Computed values

GaSe, free-standing 2D crystal / PET-OMat-S (machine-learned potential) / mean in-plane Young's modulus of the sheet 63.46 N/m
VS2, sheet / DFT (r2SCAN) (remark: doubtful) / mean in-plane Young's modulus of the sheet 81.45 N/m / largest spin moment on one atom 1.188 μB
PbSe, free-standing 2D crystal / SevenNet-0 (machine-learned potential) / mean in-plane Young's modulus of the sheet 35.52 N/m
InS, free-standing 2D crystal / PET-OMAD-S+D3(BJ) (machine-learned potential) / mean in-plane Young's modulus of the sheet 53.34 N/m
GaS, sheet / SevenNet-0 (machine-learned potential) / mean in-plane Young's modulus of the sheet 50.80 N/m
BiSbTe3, free-standing 2D crystal / DFT (r2SCAN) / mean in-plane Young's modulus of the sheet 58.45 N/m
PbBrI, sheet / DFT (PBE) / mean in-plane Young's modulus of the sheet 14.01 N/m
HfSSe, free-standing 2D crystal / DFT (PBE) / mean in-plane Young's modulus of the sheet 72.88 N/m
BSb, free-standing 2D crystal / r2SCAN+D3(BJ) / mean in-plane Young's modulus of the sheet 93.16 N/m
BN, free-standing 2D crystal / DFT (PBEsol) / mean in-plane Young's modulus of the sheet 276.8 N/m
Bi2S3, sheet / SevenNet-0 (machine-learned potential) / mean in-plane Young's modulus of the sheet 46.21 N/m
GeTe, sheet / PET-OMAD-S (machine-learned potential) / mean in-plane Young's modulus of the sheet 37.15 N/m